First-principles data

clean nickel (111) surface, ordered monolayer of the alkyne C8H6 (R-C≡CH → RCC* + ½ H2, R = phenyl), 3.21 molecules/nm², 1 per cell by BEEF-vdW on rev-vdW-DF2 geometries (remark: not checked against measurements; uncertain by about 0.2 μB) → adsorption-induced change in the spin magnetic moment of the ferromagnetic slab -1.2 μB per molecule